## ordered Mg₀.₅Zn₀.₅O (space group Cm), -1% biaxial strain in the (001) plane
GGA-PBEsol results
ΔE vs. the undeformed cell: 1.614 meV atom⁻¹
mean biaxial stress (tension positive): -2.071 GPa

## ordered Si₀.₅Ge₀.₅ (space group Iba2), +2.4% biaxial strain in the (001) plane
MACE-MPA-0 (machine-learned potential) results
ΔE vs. the undeformed cell: 9.422 meV atom⁻¹
mean biaxial stress (tension positive): 3.079 GPa

## lead zirconium titanium oxide Pb₃ZrTi₂O₉ (space group Pmm2), +1% biaxial strain in the (001) plane
SevenNet-l3i5 (machine-learned potential) results
ΔE vs. the undeformed cell: 0.779 meV atom⁻¹
mean biaxial stress (tension positive): 0.868 GPa

## SnGe2O6 (space group C2), -1.2% biaxial strain in the (001) plane
TPSS results
ΔE vs. the undeformed cell: 0.869 meV atom⁻¹
mean biaxial stress (tension positive): -0.567 GPa

## ordered Hf₀.₆Zr₀.₄O₂ (space group I4/mmm), +3% biaxial strain in the (001) plane
GGA-PBEsol results
remark: doubtful: two programs disagree under PBEsol
ΔE vs. the undeformed cell: 35.59 meV atom⁻¹

## yttrium bismuth vanadium oxide YBiV₂O₈ (space group I-4m2), +3% biaxial strain in the (110) plane, other dimensions held
CHGNet 0.3.0 (machine-learned potential) results
ΔE vs. the undeformed cell: 18.87 meV atom⁻¹
mean biaxial stress (tension positive): 6.676 GPa

## ordered Sn₀.₂₅Si₀.₇₅ (space group P-4m2), +0.75% uniaxial strain along [110]
revPBE results
ΔE vs. the undeformed cell: 0.382 meV atom⁻¹
uniaxial stress (+ tensile, − compressive): 0.678 GPa

## intermetallic W₅Mo (space group Cmmm), -1% uniaxial strain along [100]
EAM (force field) results
ΔE vs. the undeformed cell: 1.999 meV atom⁻¹
uniaxial stress (+ tensile, − compressive): -4.039 GPa

## ordered Ga₀.₅Al₀.₅Sb (space group R3m), -4.5% uniaxial strain along [11-20], other dimensions held
GGA-PBEsol results
ΔE vs. the undeformed cell: 19.61 meV atom⁻¹
uniaxial stress (+ tensile, − compressive): -4.935 GPa

## Mo₂ReS₅Se, 2D sheet, +2% uniaxial strain along a shortest lattice vector, other dimensions held
PET-MAD-S 1.6 (machine-learned potential) results
ΔE vs. the undeformed cell: 4.467 meV atom⁻¹
σ_2D (uniaxial, tensile positive): 2.272 N/m

## strontium ruthenium tantalum oxide Sr₂RuTaO₆ (space group P4/mmm), +1.6% biaxial strain in the (001) plane, other dimensions held
r2SCAN meta-GGA results
remark: doubtful
ΔE vs. the undeformed cell: 8.889 meV atom⁻¹

## FeSi-type ruthenium monosilicide (space group P2₁3), +3.6% biaxial strain in the (001) plane, other dimensions held
DFT-LDA results
ΔE vs. the undeformed cell: 47.50 meV atom⁻¹
mean biaxial stress (tension positive): 15.06 GPa

## PbBiO2Cl (space group Cmcm), -3% biaxial strain in the (100) plane
GGA-PBE results
ΔE vs. the undeformed cell: 12.85 meV atom⁻¹
mean biaxial stress (tension positive): -3.508 GPa

## PbSnSeTe (space group P4/mmm), +2% uniaxial strain along [110]
GGA-PBE results
ΔE vs. the undeformed cell: 4.123 meV atom⁻¹
uniaxial stress (+ tensile, − compressive): 1.966 GPa

## ordered Mg₀.₅Cd₀.₅Cl₂, 2D sheet, +1% uniaxial strain in its plane, at right angles to a shortest lattice vector
GGA-PBEsol results
ΔE vs. the undeformed cell: 0.180 meV atom⁻¹
σ_2D (uniaxial, tensile positive): 0.316 N/m

## 4H-carborundum, +3% biaxial strain in the (0001) plane
MEAM (force field) results
ΔE vs. the undeformed cell: 35.81 meV atom⁻¹
mean biaxial stress (tension positive): 17.51 GPa